Simulation summary

clean strained Ge(001)-(2×1), ε∥ = −3.0%, reaction SiHCl3(g) → SiHCl2* + Cl* (dissociative adsorption; the two halves go to the two atoms of one dimer) at whichever two nearby dimer atoms give the lowest path (bare Ge and bare Ge), A = 2.41 nm² per surface cell
functional: HSE06-D3(BJ)//r²SCAN+rVV10
remark: not checked against measurements
adsorption energy of the reactant before it reacts (negative values mean binding): -0.55 eV
E(product) − E(separated reactants): -1.84 eV

(10-10)-oriented AlN functionalized with a single NH2 at every surface Al site and a single H at every surface N site, reaction N-AlMeCl* + H → N-AlCl(CH2)* + H2 (hydrogen abstraction by a radical; following N-H* + AlMe2Cl → N-AlMeCl* + CH4; the grafted Al is bonded to one N and one NH2 of the surface), in-plane supercell area of 0.93 nm²
functional: rev-vdW-DF2//r²SCAN+rVV10
remark: not checked against measurements; no other adsorption site was searched
ΔE_ads of the pre-reaction complex (negative when bound): -0.21 eV

bare amorphous Al2O3, ligand transfer O* + SiF4 → O-SiF3* + F*, which hands F to a top Al atom (originally bonded to 3 O), 1.11 nm² cell
functional: HSE06-D3(BJ)//r²SCAN+rVV10
remark: not checked against measurements; one patch of a glass that a learned potential made
ΔE_ads before reaction (negative if bound): -2.08 eV
energy of the product relative to the separated reactants: -2.13 eV
ΔE (separated reactants → product, best site): -2.22 eV

otherwise H-covered 4H-SiC(11-20), reaction PH3(g) → PH2* + H* (dissociative adsorption; PH2 goes to the Si atom and H to the C atom) at two bonded surface atoms (bare Si and bare C), 1.07 nm² cell
functional: HSE06-D3(BJ)//r²SCAN+rVV10
remark: not checked against measurements
adsorption energy of the reactant before it reacts (negative values mean binding): -1.08 eV
E(product) − E(separated reactants): -3.26 eV

InP(100)-(2×2), ending in P dimers with one H each, etch step *PH + HBr(g) → Br (on 2 In) + *PH-H (HBr splitting its H-Br bond), 1.39 nm² cell
functional: HSE06-D3(BJ)//r²SCAN+rVV10
remark: not checked against measurements
ΔE_ads before reaction (negative if bound): -0.53 eV
energy of the product relative to the separated reactants: -1.22 eV

clean Si(001)-2×1, reaction Si3H8(g) → Si3H7* + H* (dissociative adsorption) at neighbouring atoms of two dimers in one row (bare Si and bare Si), 2.36 nm² cell
functional: r²SCAN+rVV10
remark: not checked against measurements
adsorption energy of the reactant before it reacts (negative values mean binding): -0.78 eV
ΔE_rxn from the separated reactants to the product, at the most favourable site found: -2.54 eV

alpha-cristobalite SiO2 (101) surface, single silanol coverage 4.9 /nm², reaction O-SiH2(NEt2)* + O → O-SiH(NEt2)* + OH (hydrogen abstraction by a radical; following O-H* + SiH2(NEt2)2 → O-SiH2(NEt2)* + HNEt2; the grafted Si is bonded to one O of the surface), A = 1.63 nm² per surface cell
functional: RPBE//r²SCAN+rVV10
remark: not checked against measurements
adsorption energy of the reactant before it reacts (negative values mean binding): 0.10 eV
reaction energy after desorption of the gaseous product, relative to the separated reactants: -0.66 eV

(0001) face of β-Si3N4 bearing 6.0 NH2 and 6.0 NH per 100 Å², reaction N-SiH2I* + NH2 → N-SiH2(NH2)* + I (ligand's substitution by a radical; following N-H* + SiH2I2 → N-SiH2I* + HI; the grafted Si is bonded to one NH of the surface), in-plane supercell area of 1.50 nm²
functional: HSE06-D3(BJ)//r²SCAN+rVV10 with a CCSD(T) cluster correction
remark: not checked against measurements
ΔE_ads of the pre-reaction complex (negative when bound): -0.10 eV
ΔE from infinitely separated reactants to infinitely separated products: -1.01 eV